Calculated properties

crystal & space group & case & method & remark & isotropic HFCC of ²⁹Si [MHz] & anisotropic ²⁹Si hyperfine constant b (A∥ = a + 2b) [MHz] \\
\hline
diamond cubic Si & Fd-3m, No. 227 & Zn at a substitutional site paired with Sn at a substitutional site, charge -1, spin 1/2, about C3v symmetry, nucleus: Si with 4 Si at 2.35 to 2.36 Å, 5.89 Å from the atom with the most spin, mean of 3 alike & PBEsol on HSE06 geometries & the isotropic part lacks core polarization & -16.2 & -3.89 \\